Simulation summary

the gas-phase dissociative electron attachment e⁻ + EtOH → C2H5 + OH⁻, parent molecule: ethanol; PBE0-D3(BJ)//ωB97X-D3(BJ) (remark: not checked against measurements); thermochemical threshold energy at 0 K 2.26 eV
the gas-phase dissociative ionization e⁻ + InCl(NH3) → In(NH3) + Cl⁺ + 2 e⁻; PBE0-D3(BJ)//ωB97X-D3(BJ) (remark: not checked against measurements); thermochemical threshold energy at 0 K 17.49 eV
the gas-phase dissociative ionization e⁻ + PH2(tBu) → PH2⁺ + tBu + 2 e⁻; B2GP-PLYP-D3(BJ)//ωB97X-D3(BJ) (remark: not checked against measurements); thermochemical threshold energy at 0 K 12.50 eV
Cl⁻ + Ru(CO)4⁺ ion-pair channel of gas-phase RuCl(CO)4 under electron impact; PBE0-D3(BJ)//ωB97X-D3(BJ) (remark: not checked against measurements); thermochemical threshold energy at 0 K 6.79 eV
gas-phase dissociative electron attachment e⁻ + Zr(NH2)2(NMe2)2 → Zr(NH2)2(NMe2)⁻ + NMe2; r2SCAN-D4//ωB97X-D3(BJ) (remark: not checked against measurements); thermochemical threshold energy at 0 K 3.45 eV
neutral loss of NH3 on electron ionization of gaseous Ni(CO)2(NH3) (products: Ni(CO)2⁺ + NH3 + 2 e⁻); r2SCAN-D4//ωB97X-D3(BJ) (remark: not checked against measurements; the double hybrid and the other functionals disagree); thermochemical threshold energy at 0 K 9.42 eV
gas-phase dissociative ionization e⁻ + Zr(CF3)(OMe)3 → Zr(CF3)(OMe)2 + OCH3⁺ (rearranged) + 2 e⁻; PBE0-D3(BJ)//ωB97X-D3(BJ) (remark: not checked against measurements); thermochemical threshold energy at 0 K 12.15 eV
the gas-phase dissociative electron attachment e⁻ + MgI(OH) → MgI⁻ + OH; PBE0-D3(BJ)//ωB97X-D3(BJ) (remark: not checked against measurements); thermochemical threshold energy at 0 K 2.66 eV